{"compound": "GaN", "system": "vacancy-In pair (V_Ga–In_Ga), charge 0, spin 3/2, about Cs symmetry, nucleus: Ga with 4 N at 1.92 to 1.95 Å, 3.88 Å from the atom with the most spin, mean of 2 alike", "method": "r²SCAN on HSE06 geometries", "⁶⁹Ga quadrupole coupling constant [MHz]": 9.49, "Voronoi atomic spin population ρ [electrons]": -0.006}